* AgNa$_3$S$_2$ in R$\bar{3}$c, No. 167: HSE06 hybrid DFT calculated smallest direct gap 3.72 eV, mass density 2.84 g cm⁻³, signed distance to the hull of all other phases (positive above) 38 meV per atom
* HfSi2O6 in C2/c: HSE06 hybrid DFT calculated smallest direct gap 7.48 eV, bandgap calculated with spin–orbit coupling (SOC) 7.44 eV, mass density 4.78 g cm⁻³, signed distance to the hull of all other phases (positive above) 44 meV per atom
* MnPt2Se6 in P-31m: HSE06 hybrid DFT calculated smallest direct gap 0.45 eV, bandgap calculated with spin–orbit coupling (SOC) 0.42 eV
* YLiTe$_2$ in R$\bar{3}$m, No. 166: HSE06 hybrid DFT calculated smallest direct gap 2.92 eV
* MgCu$_2$SiSe$_2$S$_2$ in C2, No. 5: HSE06 hybrid DFT calculated smallest direct gap 2.49 eV
* NdBiO3 in R3c: HSE06 hybrid DFT (remark: 4f levels left out) calculated smallest direct gap 4.67 eV
* ordered MgTe$_{0.25}$Se$_{0.75}$ in Pmn2$_1$, No. 31: HSE06 hybrid DFT calculated smallest direct gap 3.49 eV
* NaMn(CO3)2 in P-1: r2SCAN+U calculated smallest direct gap 1.57 eV
* Sm$_2$BaO$_4$ in Pnma, No. 62: r2SCAN meta-GGA (remark: 4f levels left out) calculated smallest direct gap 3.67 eV
* CaTiSiO5 in C2/c: r2SCAN+rVV10 calculated smallest direct gap 3.60 eV
* CdGaSbTe in R3m: HSE06 hybrid DFT calculated smallest direct gap 0.67 eV
* beta-LuBO$_3$: HSE06 hybrid DFT calculated smallest direct gap 7.35 eV